First-principles data

compound, symmetry, case, functional, remark, result
cubic ZnTe, -, "Ge_Zn center, 1 × 10²⁰ neutral defects per cubic centimeter", r²SCAN + T-matrix and Boltzmann transport, this method missed its lab check, "lattice thermal conductivity κ_L at 300 K in the mass-only approximation for defect scattering 18.0 W/m-K; κ_L (300 K, defect IFC perturbation only) 7.40 W/m-K"
reaction Al(EtCp)(CH3)2* → Al(CH3)2* + (EtCp)* on Al/Ru-terminated RuAl(110), -, -, rev-vdW-DF2, "this method missed its lab check; an adsorbate's ring lies on the surface, and has nearly left its metal; further bonds break past the saddle", activation barrier relative to the adsorbed reactant 0.12 eV
reaction cyclo[C(CH3)(CHC(CH3)(O))OSi]* → SiOC(CH3)(CHC(CH3)(O))* on Rh(100), -, -, harmonic transition-state theory on optB88-vdW//rev-vdW-DF2, the same calculation in rev-vdW-DF2 missed its lab check on barriers; further bonds break past the saddle, decadic logarithm of the forward rate coefficient in s⁻¹ at 200 °C -0.5; decadic logarithm of the forward rate coefficient in s⁻¹ at 300 °C 1.9; decadic logarithm of the forward rate coefficient in s⁻¹ at 400 °C 3.6; lg(k_rev/s⁻¹) at 300 °C 5.7
Ru substituting for W at the coincidence interface of tetragonal WSi2(110) with Ta-terminated WC-type TaN(0001), -, "interfacial solute density of one atom per 0.71 nm², 4:9 surface cells in coincidence at 0.2°, TaN side strained by 3.1% and 2.3%", RPBE, "not checked against measurements; an idealized interface, with no sites tried inside the TaN", "solute binding energy at the most stable site relative to a substitutional site in bulk WSi2, negative if bound -1.55 eV"
atomic Co incorporated interstitially in silicon-rich a-SiN:H ([H] = 13 at.%), -, "defect charge 0, energetically preferred site of each cell, arithmetic mean over cells", DFT (r2SCAN), this method missed its lab check; the glass is a bond-switching model, nearest-neighbour distance from Co 1.75 Å
CdSe, P63mc, "wurtzite, (10-10)[-12-10] shear, all other stress components relaxed", DFT (r2SCAN), -, linear-elastic shear modulus 14.3 GPa
"a-SiOₓ (x = 1.75, Si40O70 model)", -, "one NH3 molecule, deepest energy well in a single cell, centered 2.29 Å from the closest atom of the undisturbed matrix, with a closest contact of 1.94 Å between H and O", PBE0-D3(BJ) on r²SCAN+rVV10 geometries, not checked against measurements; the glass is a bond-switching model, "E_sol (vs. free gas, < 0 if bound) -0.63 eV"
bare rutile SnO2(110), -, "reaction Sn(OiPr)2* + iPrOH(g) → Sn(OiPr)3* + H* (on O) at a top Sn atom (originally bonded to 5 O), 1.29 nm² cell", HSE06-D3(BJ)//r²SCAN+rVV10, not checked against measurements; a state may be metastable; sensitive to the slab's thickness, ΔE of ligand uptake -1.00 eV
the Si vacancy on Si-terminated C40 NbSi2(10-11), -, top atoms shifted to the lowest form found in the cut's own cell, DFT (r2SCAN), this method missed its lab check on pure metals' adatoms; its lowest form is 2 × Si vacancy plus Si adatom; a lower path may exist; this form of the face wouldn't be stable in equilibrium, "migration energy perpendicular to [010] referenced to the lowest metastable state on the path 1.10 eV; saddle-point energy for hopping across [010], referenced to the unreconstructed defect 1.12 eV"
CaF2, Fm-3m, "In on Ca's site next to a vacancy of Ca, in the lowest form on its migration path", DFT (PBEsol), not checked against measurements, "relaxation volume in charge state -1 with the Fermi level at the valence band maximum 6.0 Å^3; relaxation volume for q = -1, E_F at the CBM -4.8 Å^3"
"O-covered W(110) (0.50 ML, threefold sites, 2×1)", -, "surface W atom (bonded to O and 10 W, and to C of the adsorbate; 1.1 Å below the adsorbate-free surface's top heavy atom) beside reacted HCOOH (split into CH2O (on W) and O (on W)), 0.88 nm⁻² coverage", r²SCAN ΔSCF on r²SCAN+rVV10 geometries, "its lab check passed, but had no case like this; other products may be lower", W 4f7/2 core-level binding energy relative to E_F (calibrated against one experimental peak) 31.32 eV; binding energy offset of the tungsten 4f7/2 photoemission peak from the substrate's own peak -0.07 eV; initial-state contribution to the substrate-referenced tungsten 4f7/2 binding-energy shift -0.02 eV; core-hole screening contribution to the W 4f7/2 BE shift relative to the substrate signal -0.05 eV
bixbyite In2O3, -, "Zr_In-O_i pair, charge 0, spin 1/2, on the In site with 6 O at a mean 2.19 Å, about C1 symmetry, nucleus: O with 3 In at 2.11 to 2.23 Å and 1 Zr at 2.18 Å, 2.49 Å from the atom with the most spin", hybrid DFT (HSE06), this charge is never the stable one, ¹⁷O principal hyperfine coupling constant (smallest in magnitude) -2.43 MHz; intermediate-magnitude principal value of the ¹⁷O hyperfine tensor -2.69 MHz; oxygen-17 hyperfine interaction tensor eigenvalue farthest from zero -15.7 MHz; core-polarization contribution to the ¹⁷O isotropic hyperfine coupling constant 3.47 MHz
BiSbTe3, P2/m, "Pb_Bi center, ordered alloy", DD-RSH-CAM + a hydrogenic model with r²SCAN's band mass, "an unsure finite-size correction; spin-orbit coupling matters here, and is left out; this method missed its lab check", (0/-) acceptor level above the valence band 0.00 eV; (0/-) acceptor level below the conduction band 0.47 eV
ZrF4* + AlI3* → AlFI3* + ZrF3* on the Al-terminated D023 ZrAl3(110) surface, -, -, rev-vdW-DF2, this method puts whole depositions too far uphill, "reaction energy relative to isolated adsorbed species, without coadsorbate interactions 1.50 eV"
bare Co(0001), -, "ordered monolayer of the carboxylic acid C12H25NO2 (R-COOH → RCOO* + ½ H2, R = 11-aminoundecyl), 5.44 molecules per nm², 2 per cell", optB88-vdW on rev-vdW-DF2 geometries, not checked against measurements, energy change per molecule on reaction of the gas with the uncoated surface (negative if energy is released) -2.50 eV
amorphous In-Ga-Zn oxide (In:Ga:Zn = 1:3:2), -, "O atom (neighbours Ga at 1.91 Å (which has 4 O), Zn at 1.96 Å (4 O), Zn at 2.11 Å (4 O), In at 2.20 Å (5 O); 2.18 Å from the defect) at an O vacancy (charge +2; the missing O was bonded to 3 Ga and 1 Zn; nearest metals Ga at 2.1 Å, Ga at 2.3 Å, Ga at 2.3 Å, Zn at 2.4 Å and Ga at 3.0 Å), 1 eV broadening, energy scale calibrated to ZnO's measured peak", r²SCAN with half a core hole, not checked against measurements; a learned potential made the glass, "σ_peak (O K-edge absorption, 1st of 2 peaks) 1.17 Mb; X-ray absorption cross-section σ at the 2nd of 2 O K-edge peaks 0.71 Mb"
"Ge(100)-(2×1), with one H on each dimer atom", -, "band of the antisymmetric Hf-N stretch of N bonded to two C and Hf (mixed with the rock of CH3 bonded to N; symmetric N-C stretch of CH3 bonded to N; 2 modes per cell) at the reacting site after the step Ge-H* + Hf(NMe2)4 → Ge-Hf(NMe2)3* + HNMe2, 1.3 nm² cell", DFT (PBEsol), "not checked against measurements; the product may have lower forms; rough, from few k-points", "integrated IR absorption intensity per cell, summed over both in-plane polarisations 83 km/mol"
O3 adsorbed on As-S dimer-terminated GaAs(100)-(2×2), -, "non-dissociative adsorption, θ = 0.78 nm⁻²", r²SCAN+rVV10, "at best metastable, as a reacted form is lower in r2SCAN+rVV10", shortest bond length between an O atom of the adsorbate and an As atom of the surface 1.82 Å; largest change in O-O bond length on adsorption 0.225 Å
Co substituting for Al at the coincidence interface of Al-terminated θ-CuAl2(001) with TiN(001), -, "interfacial solute density of one atom per 0.72 nm², 1:4 surface cells in coincidence at 0°, TiN side strained by 0.3% and 0.3%", DFT (r2SCAN), "this method missed its lab check; an idealized interface, with no sites tried inside the TiN", "effect of solute on work of separation, per solute atom, Rice-Wang (positive = cohesion-enhancing, negative = embrittling), TiN-side fracture surface carrying the solute 3.35 eV; solute effect on work of separation, ΔW_sep per unit area, solute on the TiN cleavage surface 0.75 J/m²"
aqueous cleavage of the Si-N bond of Si(OPO(OH)2)(OH)2-NHSiH3 (a cluster model of nitride in phosphoric acid) by H2F3⁻, -, "3 extra explicit H2O, [etchant] = 1 M, associative pathway", ωB97M-V/SMD//B3LYP-D4, this method missed its lab check; the change with temperature is unreliable; ωB97M-V's Si-N barriers are far below those from measured etch rates, largest free energy barrier at 80 °C measured from the reactants or any preceding minimum 18.0 kJ/mol; common logarithm of the transition-state theory (TST) rate per bond per second in 1 molar etchant at 80 °C 10.2
diffusion of the substitutional Ge–Al-vacancy pair along the Σ3 (111)[1-10] STGB of CsCl-type IrAl, -, -, RPBE, not checked against measurements, point-defect segregation energy from bulk IrAl (negative if exothermic) 0.45 eV
reaction Ti(Cp)* → Ti* + (Cp)* on Si/Ti-terminated Ti5Si3(0001), -, -, rev-vdW-DF2, -, breaking Ti-C bond distance at the TS 3.25 Å; TS imaginary mode frequency with a frozen slab (absolute value) 121 1/cm; ZPE difference between transition state and initial state -0.08 eV
amorphous 2:3:1 indium-gallium-zinc oxide, -, "Ga atom (bonded to 4 O; 3.76 Å from the defect) at interstitial H (charge -1; as H on metal; nearest metals In at 1.7 Å, Zn at 2.7 Å, Zn at 2.9 Å, Ga at 3.3 Å and Ga at 3.8 Å)", DFT (r2SCAN), "not checked against measurements; a learned potential made the glass; usually not the lowest form at this charge; includes a lasting rearrangement of the glass; without the cell's charged background, about 0.2 eV higher per unit of positive charge; with the core hole its sign may differ", "initial-state Ga 1s core-level shift (CLS) from the mean Ga binding energy in the defect-free film 0.02 eV; initial-state contribution to the Ga 1s binding energy shift, referenced to the same atom with no defect present -0.02 eV"
the reaction Pt(CH3)2(CO)2* → Pt(CH3)(CO)2* + CH3* on Si-terminated PtSi(011) (axes b < a < c) precovered with 3.8 N(CH3)2 per nm², -, 1.58 nm² cell, rev-vdW-DF2, -, breaking Pt-C bond distance at the TS 2.37 Å; TS imaginary mode frequency with a frozen slab (absolute value) 149 1/cm; total net Bader charge of the adsorbed species in the TS geometry -1.27 e; ZPE difference between transition state and initial state -0.06 eV